Computed values

LaPt (#63)
functional: linear response in PBEsol
electron-phonon interaction constant λ: 0.40

NbO2 (#141)
functional: DFT-r2SCAN
minimum plasma frequency over polarization directions: 2.01 eV
solar absorptance of a flat surface: 39 %
luminous transmittance in daylight (200 nm film): 0.0 %